Computed values

Task: estimate the AMSET (on r2SCAN's bands) result for cubic LiSiB (F-43m).
Answer: μn in the cell 1252.0 cm2/V·s and hole mobility in the cell 866.6 cm2/V·s

Q: What does r2SCAN+rVV10 give for ScI3 (R-3)?
A: The enthalpy of formation is -1.44 eV/atom.
Experiment gives ScI3 (R-3) a formation enthalpy of -552 kJ/mol (FeCl3 type, 298 K).